Calculated properties

Formula	System	Method	Si-O Wiberg bond order (bond to the leaving group)	Intrinsic atomic orbital charge on the central Si [e]	Intrinsic atomic orbital charge on the leaving O [e]
second transition state for hydrolysis of the Si–O bond in the SiO2 cluster model SiF3-OSiH3 in water	no further explicit waters, etchant at 1 mol/L, associative path; at this point: H transfer	ωB97M-V/SMD//B3LYP-D4	0.46	2.07	-0.95